Task: estimate the rVV10 result for HfMoS$_2$Te$_2$ in No. 187.
Answer: lowest zone-centre optic mode frequency (negative when imaginary) 21.70 1/cm

Q: What does DFT-PBEsol give for InAl$_2$P$_2$N in No. 44?
A: The lowest zone-centre optic mode frequency (negative when imaginary) is 121.6 1/cm.

Q: What does MACE-MPA-0 (machine-learned potential) give for YAgOS in No. 166 (on the lattice of YAgOSe)?
A: The lowest zone-centre optic mode frequency (negative when imaginary) is 60.26 1/cm.

Task: estimate the MACE-MPA-0 (machine-learned potential) result for KSnP in No. 160.
Answer: lowest zone-centre optic mode frequency (negative when imaginary) 89.90 1/cm

Q: What does MACE-MPA-0 (machine-learned potential) give for KBa$_2$PO in No. 123?
A: The lowest zone-centre optic mode frequency (negative when imaginary) is -30.98 1/cm.

Task: estimate the DFT (r2SCAN) result for rhombohedral BaBiO3 in R-3 (+2.25% biaxial strain in the (11-20) plane, other dimensions held) (remark: doubtful: the cells may differ in a second way, such as a distortion that only some of them made, so their differences needn't come from the stated change).
Answer: lowest zone-centre optic mode frequency (negative when imaginary) 51.41 1/cm

Task: estimate the DFT (r2SCAN) result for AgCu5 in P4/mmm (+0.75% uniaxial strain along [110]).
Answer: lowest zone-centre optic mode frequency (negative when imaginary) 80.18 1/cm

Task: estimate the DFT (r2SCAN) result for ordered YSe$_{0.5}$S$_{0.5}$ in No. 160.
Answer: lowest zone-centre optic mode frequency (negative when imaginary) 137.6 1/cm

Task: estimate the PET-OMat-S (machine-learned potential) result for V$_3$TiRh$_2$ in No. 99.
Answer: lowest zone-centre optic mode frequency (negative when imaginary) 90.41 1/cm

Task: estimate the DFT (r2SCAN) result for RuPt in No. 166.
Answer: lowest zone-centre optic mode frequency (negative when imaginary) 58.15 1/cm

Q: What does DFT (r2SCAN) give for CdHg$_2$ZnTe$_4$ in No. 160?
A: The lowest zone-centre optic mode frequency (negative when imaginary) is 17.67 1/cm.

Task: estimate the MACE-MPA-0 (machine-learned potential) result for FeGa$_2$Te$_4$ in No. 111 (remark: not the ground state).
Answer: lowest zone-centre optic mode frequency (negative when imaginary) 58.57 1/cm